First-principles data

[DFT (r2SCAN)] Ni4SiTe7 (P3m1), (0001) surface, slab: large: adsorption energy E_ads of H at the r2SCAN level = -0.20 eV